DFT results

| crystal | space group | theory | magnetic moment per atom [μ_B/atom] |
|---|---|---|---|
| CaZrSe3 | Pnma | r²SCAN | 0.0 |
| spinel zinc thioaluminate | - | r²SCANh | 0.0 |
| LiYPb | F-43m | r²SCAN | 0.0 |
| Li5FeN2 | P6/mmm | r²SCAN | 0.0 |